Simulation summary

A C atom (in C2H5Cl2HfO2; bonded to 2 H, O and C; one of 2 alike) of the adsorbed product of the step O-HfCl3* + glycol → O-HfCl2(OCH2CH2OH)* + HCl (earlier: HfCl4 binds at O-H and loses Cl as HCl) on (101) surface of α-cristobalite SiO2 with a single-silanol density of 4.9 nm⁻² (coverage 0.61 per nm²) was studied in HSE06 ΔSCF on r2SCAN+rVV10 geometries (remark: not checked against measurements; the product may have lower forms), where its core-level C 1s binding-energy shift (relative to C bonded to 2 H, O and C in gaseous glycol) equals 0.27 eV.